[GGA-PBE] maldonite (Au2Bi), neutral Bi vacancy defect, 24-atom host supercell: mean outward shift of the defect site's first shell of neighbours = -0.050 Å, largest shift of a host atom = 0.117 Å